{"compound": "beta-trisilicon tetranitride", "system": "Si-site Cr (Cr_{Si}), charge +1, spin 1/2, about Cs symmetry, nucleus: N with 3 Si at 1.72 to 1.74 Å, 3.38 Å from the atom with the most spin, mean of 2 alike", "method": "HSE06 hybrid DFT", "¹⁴N principal hyperfine coupling constant (smallest in magnitude) [MHz]": -0.05, "¹⁴N HFC principal value A_ii (second largest in magnitude) [MHz]": 0.08, "largest-magnitude principal component of the nitrogen-14 hyperfine interaction [MHz]": -1.34, "core spin-polarisation contribution to the ¹⁴N Fermi contact term [MHz]": 0.53}